When a V_Si (q = 0) center (5-fold site) in triclinic Pt₂GeSi₂ (P1̄) (supercell of 30 atoms) is calculated with HSE06 hybrid DFT, the electronic DOS in a window of about ±0.4 eV centered on the Fermi energy is 0.267 states/eV per atom. We ran rVV10 on rhombohedral SrNiCu₂ intermetallic (R3m) (remark: doubtful: it includes the strain energy of another functional's geometry) and found that its formation enthalpy is -0.09 eV/atom. When the rhombohedral rhodium aluminum sulfide RhAl₃S₆ (112̄0) surface (R3̄) (6.0 Å thick) is calculated with HISS, the EA is 5.28 eV. When the (110) surface of MgSnBi2 (I-42d) (14.2 Å film) is calculated with rev-vdW-DF2, the ionisation energy is 4.55 eV. We ran HISS on a sheet of InGaSe2 (Pmm2) (2 layers) and found that its computed Eg is 2.40 eV. When the (100) facet of orthorhombic NbW₂ intermetallic (Cmmm) (9.6 Å thick) is calculated with HSE06 hybrid DFT, the computed Eg is 0.00 eV. When a Nᵢ (q = 0) center in tetragonal tantalum germanide Ta₂Ge (I4/mcm) (supercell of 24 atoms) is calculated with r2SCAN meta-GGA, the maximum displacement of a host atom from its unrelaxed position is 0.088 Å. We ran vdW-DF-cx on trigonal manganese zinc oxide Mn₂ZnO₆ (P3̄1m) and found that its electronic DOS in a window of about ±0.2 eV centered on the Fermi energy is 0.389 states/eV per atom, its spin polarization near the Fermi level is 100 % and its maximum site-projected spin moment is 2.027 μ_B.